Computed values

GGA-PBEsol predicts that LuMoO₄F in P1̄, triclinic has a ΘD (elastic) of 296.3 K.
GGA-PBEsol predicts that Mg₃AlGaS₆ in R3m, rhombohedral has a ΘD (elastic) of 290.4 K.
GGA-PBEsol gives ScInGaN3 in P3m1 a ΘD (elastic) of 584.8 K.
GGA-PBEsol predicts that ZrTiMo in P3m1, trigonal has a ΘD (elastic) of 274.0 K.
GGA-PBEsol gives In₂Al₄P₅Sb in P3m1, trigonal a ΘD (elastic) of 365.2 K.
GGA-PBEsol predicts that Ba₂AgP in R3̄m, rhombohedral has a ΘD (elastic) of 163.2 K.
r²SCAN gives NbWMo₂ in P4/mmm, tetragonal a ΘD (elastic) of 408.2 K.
PET-MAD-S 1.6 (machine-learned potential) gives ScSeF in Cmcm, orthorhombic a ΘD (elastic) of 370.4 K.
GGA-PBEsol gives Zr₂CuGe in P4/mmm, tetragonal a ΘD (elastic) of 272.2 K.
GGA-PBEsol gives Cs₃Ag₃As₂ in R3̄m, rhombohedral a ΘD (elastic) of 125.8 K.
GGA-PBEsol gives ZrTi₂SiO₈ in Cmmm, orthorhombic a ΘD (elastic) of 772.2 K.
MACE-MPA-0 (machine-learned potential) predicts that SrCaC2O6 in R-3 has a ΘD (elastic) of 417.8 K.
r²SCAN gives BaLa2ZrO6 in R3 a ΘD (elastic) of 332.2 K.
GGA-PBEsol predicts that MnBiSbO₆ in P312, trigonal (remark: doubtful) has a ΘD (elastic) of 443.9 K.
HISS predicts that Tl₂SCl₆ in Immm, orthorhombic has a ΘD (elastic) of 145.7 K.
HSE predicts that Sr₂Pd in I4/mmm, tetragonal has a ΘD (elastic) of 164.7 K.
GGA-PBEsol predicts that SrPd₂Zn in R3̄m, rhombohedral has a ΘD (elastic) of 238.3 K.
GGA-PBEsol gives TiNiIn in P6̄2m, hexagonal a ΘD (elastic) of 341.8 K.
MACE-MPA-0 (machine-learned potential) predicts that HgPb₂I₃Cl in Cm, monoclinic has a ΘD (elastic) of 69.64 K.
GGA-PBEsol predicts that MgMn₃SeSTe₂ in Pm, monoclinic (remark: not the ground state) has a ΘD (elastic) of 180.8 K.
HSE predicts that AgRuGa in Pmmm, orthorhombic has a ΘD (elastic) of 312.1 K.
GGA-PBEsol predicts that LaMn₂Sb₂ in P3̄m1, trigonal has a ΘD (elastic) of 229.3 K.
GGA-PBEsol predicts that Cs₂Li₂ZrSe₄ in C222, orthorhombic has a ΘD (elastic) of 170.7 K.
PET-OMAD-S (machine-learned potential) gives SbTe₃Se₂ in Pm, monoclinic a ΘD (elastic) of 144.4 K.